Calculations on a neutral missing Zn atom (5-fold site) in Sr2Pd4Zn3In in No. 115 (30-atom supercell) with DFT (r2SCAN) yield a mean outward shift of the defect site's first shell of neighbours of -0.110 Å and a largest shift of a host atom of 0.176 Å.